Formula & System & Functional & Remark & Mean magnitude of the ¹⁷O quadrupolar coupling constant C_Q over 24 sites [MHz] & Lowest absolute value of C_Q(¹⁷O) across 24 sites [MHz] & ¹⁷O C_Q magnitude (max of 24 sites) [MHz] & 1σ width of the distribution of oxygen-17 quadrupolar coupling (C_Q) magnitudes over 24 sites [MHz] & ¹⁷O C_Q magnitude (mean of the 3 sites with 1 Ga and 3 Zn neighbors) [MHz] & ⟨abs(C_Q)⟩ of ¹⁷O over 3 sites bonded to 1 In, 1 Ga and 1 Zn [MHz] \\
\hline
amorphous In-Ga-Zn oxide (In:Ga:Zn = 1:1:4) & O atom (of those within 4 Å) whose 1s level changes most at interstitial H (charge -1) & HSE06 on r2SCAN geometries & such values missed their lab check; a learned potential made the glass; some sites include a lasting rearrangement of the glass; most sites probably have a lower form & 3.50 & 0.96 & 5.08 & 1.14 & 2.66 & 4.66 \\